Calculated properties

| compound | space group | functional | highest vibration at Γ, with the longitudinal shift [cm⁻¹] |
|---|---|---|---|
| triclinic Li₄Mn₃Fe(BO₃)₄ | P1, #1 | r²SCAN+U, with HSE06's ε∞ | 1378 |